formula, symmetry, system, theory, remark, result
SiCl3* dissociation into SiCl2* and Cl* on the Si-terminated C49-TiSi2(021) surface (a < c < b), -, -, harmonic transition-state theory on optB88-vdW//rev-vdW-DF2, the same calculation in rev-vdW-DF2 missed its lab check on barriers, "log10 of the forward rate constant in s⁻¹ (200 °C) 8.1; log10 of the forward rate constant in s⁻¹ (300 °C) 8.9; log10 of the forward rate constant in s⁻¹ (400 °C) 9.4; log10 of the backward rate constant in s⁻¹ (300 °C, per site at unit coverages) 4.6"
"initially bare amorphous InGaZnO4, after replacing 6.0 O per nm² by 2 F each", -, 1.16 nm² cell, RPBE//r2SCAN+rVV10, one patch of a glass that a learned potential made, shift of the vacuum level from the unmodified surface (against the potential deep in the slab) 0.32 eV
aqueous [Sn(H2PO4)(H2O)4]⁺, -, "roughly square pyramidal, singlet, ligand bound by 1 phosphoryl O, protonated at phosphoryl O ×2; ligand, in any protonation state: phosphate", ωB97M-V/SMD//B3LYP-D4 with no outer waters, -, HOMO energy -9.986 eV; LUMO energy (may be a diffuse state) 0.594 eV; continuum solvation energy -331.0 kJ/mol; dipole moment (about the center of mass) 6.17 D
amorphous SiCN:H with a hydrogen content of 39 at.% (simulation cell Si36N22C28H54), -, "reaction Si-N + HBr → Si-Br + H-N of one molecule with one Si-N bond, cleavage of one typical 1.77 Å bond between the attacked Si (bonded to 3 N, 1 C) and N (bonded to 3 Si, at 118° and 122° to the cleaved bond)", rev-vdW-DF2 on r2SCAN+rVV10 geometries, not checked against measurements; the glass is a bond-switching model; the molecule is no longer intact at the start, energy of the molecule beside the bond before it reacts (relative to the free gas and the empty glass) -0.71 eV
hexagonal SnPb3Zr5, "P63/mcm, No. 193", geometry optimized at the r²SCAN level, hybrid DFT (HSE06), -, "product ρλ of resistivity and mean free path (constant mean free path, along a) 32.4 ×10⁻¹⁶ Ω m²; product ρλ of resistivity and mean free path (constant mean free path, along c) 15.2 ×10⁻¹⁶ Ω m²; product ρλ of resistivity and mean free path (constant mean free path, from the conductivity's mean over directions) 23.6 ×10⁻¹⁶ Ω m²"
surface reaction of acac ligands with adsorbed N2H4 to adsorbed Hacac and NH2NH on Mo(110), -, "Hacac: acetylacetone (enol), acac: acetylacetonate", harmonic transition-state theory on rev-vdW-DF2, this method missed its lab check on barriers; a lower minimum lies just before the saddle, "log10 of the forward rate constant in s⁻¹ (200 °C, per site at unit coverages) 4.4; log10 of the forward rate constant in s⁻¹ (300 °C, per site at unit coverages) 5.8; log10 of the forward rate constant in s⁻¹ (400 °C, per site at unit coverages) 6.8"
the reaction cyclo[CCHCHCHCHCH]* → cyclo[CCCHCHCHCH]* + H* on Rh(111), -, -, rev-vdW-DF2, this method missed its lab check, activation barrier from the adsorbed reactant 1.03 eV
bare m-HfO2(-111) surface, -, "one impact of a neutral 50 eV Ne atom, incident along the normal, aimed at a point 0.1 Å from the highest Hf atom, on a line that passes 1.69 Å from O at the top and 0.10 Å from Hf 0.9 Å below the top, slab at 0 K, depths below the host's highest atom, negative above it", r2SCAN molecular dynamics, "the pseudopotentials make the closest collision's repulsion too high; one trajectory, not a mean", gain in potential energy (at 0.6 fs) -0.01 eV; gain in potential energy (at 3.6 fs) -0.01 eV; gain in potential energy (at 6.5 fs) 0.12 eV; gain in potential energy (at 9.5 fs) 1.50 eV; gain in potential energy (at 12.7 fs) 20.04 eV; gain in potential energy (at 14.7 fs) 45.12 eV
"amorphous ternary In-Si-O oxide, In:Si = 5:1 by atom count", -, -, TASK, "a learned potential made the glass; not checked against measurements; this method's gaps are too narrow, to judge by measurements on In-Ga-Zn oxides; larger cells give narrower gaps", calculated gap with tail states 2.32 eV
elementary step *Al(CH3)3F + *RuOF3 → *Al(CH3)2F + *RuO(CH3)F3 on the Ru(0001) surface, -, -, rev-vdW-DF2, "this method missed its lab check; a bond is so stretched that an adsorbate may be little more than its pieces; a pose with a barely broken bond is lower; the barrier may be far too high, as the path may not begin at the reactant's lowest pose; the path may not begin at the reactant's pose; only an estimate, as no saddle converged; a reactant or product has no intact minimum", activation barrier from the separately adsorbed reactants 2.21 eV
gas-phase reaction Zn(CH2SiMe3)Cl → ZnCl + CH2SiMe3, -, -, PBE0-D3(BJ), -, Zn-C distance to the leaving ligand in the reactant 1.908 Å; total Wiberg-Mayer bond order to the leaving ligand 0.62; relaxed force constant of the bond that breaks 237 N/m; Bader charge on the leaving ligand in the reactant -0.31 e; electronic dissociation energy to unrelaxed fragments 349 kJ/mol
GaAs, "F-43m, No. 216", "ordered alloy with Al substituting for 1 of 4 Ga atoms, P-43m Ga3AlAs4 cell, zero net charge, [111] tensile loading, transverse and shear stresses relaxed", DFT (r2SCAN), not checked against measurements; earlier instabilities weren't tested, ideal tensile strength (first peak of the true stress) 13.4 GPa; engineering tensile strain at the peak stress 15 %; change in the ideal tensile strength from the pure host's 2.2 %
hydrogen interstitial near the heterointerface of an amorphous HfO2 film on amorphous InGaZnO4, -, "d = 1.0 Å from interface 2 into a-InGaZnO4, bonding: 1 O (q = +1), 1 Hf + 1 In (q = -1)", hybrid DFT (HSE06), one site in one model, "net spin moment (charge state -1) 0.00 μB; length of the H atom's shortest bond, to In (charge state -1) 1.794 Å; intrinsic atomic orbital (IAO) charge of the H atom (charge state -1) -0.23 e"
GeClBr⁻ formation by electron attachment to gas-phase GeCl2Br with loss of a neutral chlorine atom, -, -, CCSD(T)//ωB97X-D3(BJ), not checked against measurements, thermochemical threshold energy at 0 K 0.39 eV
clean Si(100)-p(2×2) with buckled dimers, -, "C atom (bonded to 3 H and Ga; one of 3 alike) of intact adsorbed GaMe3, coverage = 0.85/nm2", HSE06 ΔSCF on r2SCAN+rVV10 geometries, "its lab check passed, but had no case like this; at best metastable, as a reacted form is lower", "core-level C 1s binding energy (from the vacuum level of the adsorbate-free surface, calibrated to one measured line) 287.30 eV"
the gas-phase dissociative ionization e⁻ + Ni(MeCp)F → Ni(MeCp) + F⁺ + 2 e⁻, -, -, ωB97M-V//ωB97X-D3(BJ), not checked against measurements, thermochemical threshold energy at 0 K 22.61 eV
wurtzite ZnO, P63mc, "vacancy of Zn next to interstitial H, charge 0, spin 1/2, about C1 symmetry, nucleus: O with 3 Zn at 2.00 to 2.01 Å, with the most spin", hybrid DFT (HSE06), -, net p spin on the atom (in its PAW sphere) 0.669 electrons
hexagonal TaN, "P-6m2, No. 187", one H atom captured by the Ta monovacancy, r2SCAN+rVV10 on rescaled r2SCAN geometries, not checked against measurements, log10 of the vacancies per host atom needed to trap half of the H (100 °C) -19.1; log10 of the vacancies per host atom needed to trap half of the H (400 °C) -10.9; log10 of the vacancies per host atom needed to trap half of the H (800 °C) -7.1
gas-phase dissociative electron attachment e⁻ + SbH2(iPr) → SbH(iPr)⁻ + H, -, -, r2SCAN-D4//ωB97X-D3(BJ), not checked against measurements, thermochemical threshold energy at 0 K 1.60 eV
"gallium zinc oxide (amorphous, 1 Ga per 1 Zn)", -, "Ga atom (bonded to 4 O; 3.22 Å from the defect) at interstitial H (charge -1; as a hydroxyl; nearest metals Zn at 2.3 Å, Ga at 2.3 Å, Ga at 2.5 Å, Ga at 3.2 Å and Zn at 3.3 Å)", LAK on r2SCAN geometries, "such values missed their lab check; a learned potential made the glass; it may ionize in a larger cell; metals trap two of the electrons, and in HSE06 such forms are almost never as stable as charge +1; includes a lasting rearrangement of the glass", quadrupole coupling C_Q of ⁷¹Ga 9.6 MHz
the gas-phase dissociation ScH2(OH) → ScH(OH) + H, -, -, ωB97M-V//ωB97X-D3(BJ), not checked against measurements, bond dissociation energy at 0 K 3.09 eV
zinc-blende Si0.5Ge0.5, "F-43m, No. 216", "Ge vacancy, an ordered alloy, charge -1, spin 1/2, about Cs symmetry, nucleus: Si with 3 Ge at 2.42 to 2.47 Å, 3.33 Å from the atom with the most spin", r2SCAN on HSE06 geometries, "a lower, rearranged state exists; the state is in doubt; the ground state is unsure; the isotropic part lacks core polarization", isotropic ²⁹Si hyperfine coupling a -363 MHz; axial ²⁹Si hyperfine coupling b (A∥ = a + 2b) -17.9 MHz
"bare Cu(111) vs. methylated amorphous SiO2 standing in for SiOCH, σ(Si-CH3) = 2.8 nm⁻², σ(OH) = 1.4 nm⁻²", -, "initial uptake of dicarbonyl(cyclopentadienyl)(ethyl)ruthenium after the inhibitor (dimethylamino)trimethylsilane (100 Pa; a layer with a one-molecule gap in each cell wherever it stays, which leaves SiOCH with none), 10 Pa precursor partial pressure", transition-state theory on r2SCAN+rVV10 (no better than guessing on published processes), "this method missed its lab check on sticking probabilities; first steps on ideal surfaces, not a film's selectivity; one patch of a glass that a learned potential made; the limits are for a further step that takes 1 s or no time; the slab may have a lower form; this approach missed its lab check on selectivity; uptake on Cu(111) may be too low", lower limit of log10 of the uptake rate on Cu(111) over that on SiOCH (150 °C) 10.4; lower limit of log10 of the uptake rate on Cu(111) over that on SiOCH (250 °C) 5.3; lower limit of log10 of the uptake rate on Cu(111) over that on SiOCH (350 °C) 3.7; upper limit of log10 of the uptake rate on Cu(111) over that on SiOCH (150 °C) 15.0; upper limit of log10 of the uptake rate on Cu(111) over that on SiOCH (250 °C) 12.2; upper limit of log10 of the uptake rate on Cu(111) over that on SiOCH (350 °C) 10.0
"bare, unpassivated NiSi(010) (space group No. 62, Pnma setting, b shortest)", -, "C atom (in CH3; bonded to 3 H, and to Si of the surface) of reacted AlMe2Cl (split into CH3AlCl (on Ni and Si) and CH3 (on Si)), coverage = 0.89/nm2", r2SCAN ΔSCF on r2SCAN+rVV10 geometries, "not checked against measurements; the thin slab distorts; the surface is metastable, as it has a lower form; other products may be lower", "core-level C 1s binding-energy shift (relative to C bonded to 3 H and Al in gaseous AlMe2Cl, after adding the adsorbate-free surface's work function) -1.67 eV; initial-state part of the C 1s shift (relative to C bonded to 3 H and Al in gaseous AlMe2Cl, after adding the adsorbate-free surface's work function) 0.74 eV; final-state (screening) part of the C 1s shift (relative to C bonded to 3 H and Al in gaseous AlMe2Cl, after adding the adsorbate-free surface's work function) -2.41 eV"